{"formula": "beta-trisilicon tetranitride", "case": "N monovacancy, charge +2, spin 1/2, on the N site with 3 Si at a mean 1.73 Å, about Cs symmetry, nucleus: N with 3 Si at 1.68 to 1.76 Å, 4.71 Å from the atom with the most spin", "xc": "DD-PBE0 on HSE06 geometries", "remark": "this charge is never the stable one", "isotropic ¹⁴N hyperfine coupling a [MHz]": 12.0, "axial ¹⁴N hyperfine coupling b (A∥ = a + 2b) [MHz]": 2.07, "quadrupole coupling eQVzz/h of ¹⁴N [MHz]": -1.91, "net spin on the atom (in its Voronoi cell) [electrons]": 0.041}
{"formula": "α-gallium(III) nitride", "case": "P-for-N substitution, charge +1, spin 1/2, about C1 symmetry, nucleus: N with 4 Ga at 1.93 to 1.97 Å, 3.2 Å from the atom with the most spin", "xc": "PBEsol on HSE06 geometries", "isotropic ¹⁴N hyperfine coupling a [MHz]": 3.54, "axial ¹⁴N hyperfine coupling b (A∥ = a + 2b) [MHz]": 3.36, "net spin on the atom (in its Voronoi cell) [electrons]": 0.065}